Crystal & Case & Theory & Remark & ΔE relative to the O-site average, q = +2 [eV] \\
\hline
O-vacancy defect in low-density a-InGaZnO4 (5.24 g cm⁻³) & mean over O sites coordinated by 2 In and 1 Zn & r2SCAN meta-GGA & a learned potential made the glass; not checked against measurements & -0.42 \\